Computed values

At the r²SCAN+rVV10 level, a neutral Bi atom on Ge's site in clean Ge(001)-2×1 (1.28 nm² cell) shows a mean length of the Bi atom's bonds to the host (in the second atomic layer) of 2.75 Å, a mean length of the Bi atom's bonds to the host (in the third atomic layer (between the dimer rows)) of 2.72 Å, a mean length of the Bi atom's bonds to the host (in the third atomic layer (under a dimer row)) of 2.90 Å, a mean length of the Bi atom's bonds to the host (in the fourth atomic layer (between the dimer rows)) of 2.72 Å, a mean length of the Bi atom's bonds to the host (in the fourth atomic layer (under a dimer row)) of 2.71 Å and a mean length of the Bi atom's bonds to the host (in the sixth atomic layer) of 2.69 Å. At the HSE06 ΔSCF on r²SCAN+rVV10 geometries level, a surface O atom (bonded to H and 2 Hf, and to Mg of the adsorbate; 0.2 Å above the adsorbate-free surface's top heavy atom) beside the adsorbed product of the step O-H* + MgCp2 → O-Mg(C5H5)* + CpH on monoclinic HfO$_{2}$(001) hydroxylated to 7.6 bridged OH groups/nm² (at a coverage of 0.95/nm²) (remark: its lab check passed, but had no case like this; the product may have lower forms) shows a core-level O 1s binding energy (from the vacuum level of the adsorbate-free surface, calibrated to one measured line) of 537.01 eV and a core-level O 1s binding-energy shift (relative to the substrate's own line) of 1.70 eV. According to r²SCAN+rVV10, the band of the O-H stretch of OH bonded to Hf and Sn (one mode per cell) at the reacting site after the step Sn-O-H* + HfCl4 → Sn-O-HfCl3* + HCl (earlier: SnCl4 binds at O-H and loses Cl as HCl, then H2O replaces the grafted group's Cl with OH, releasing HCl (three times)) on (101)-oriented alpha-cristobalite SiO$_{2}$ with 4.9 Q3 Si-OH surface sites per nm² (computational cell 1.6 nm² in area) (remark: the product may have lower forms) has a mean length of the stretching bonds of 0.964 Å and a Cartesian force constant between the bond's two atoms (along the bond) of 49.2 eV/Å². At the rev-vdW-DF2 level, an adsorbed O atom on the Si-terminated Mo$_{3}$Si(110) surface precovered with 3.0 CO/nm² (slab area 1.35 × 10⁻¹⁴ cm² per cell) (remark: this method missed its lab check on clean surfaces) shows a formation energy (against H2O(g) and H2(g)) of -0.76 eV and a change in adsorption energy from the clean surface (positive if weaker) of -0.09 eV.